DFT results

| crystal | system | method | closest H(ads)–Ir(surf) contact [Å] |
|---|---|---|---|
| atomic H coadsorbed with 9.1 preadsorbed CO per nm² on Ir(211) | 1.09 nm² surface supercell | rev-vdW-DF2 | 1.77 |